DFT-r2SCAN run on La16VSi11 [P-4] finished: ρ_calc = 5.24 g cm⁻³, formation energy ΔE_cp relative to the most competing phases = 70 meV/atom, E_coh = 4.88 eV atom⁻¹, DOS at the Fermi level = 0.33 per eV per atom
DFT-r2SCAN run on Na2TiF5 [P2_1/c] finished: ρ_calc = 3.02 g cm⁻³, formation energy ΔE_cp relative to the most competing phases = 6 meV/atom, E_coh = 4.75 eV atom⁻¹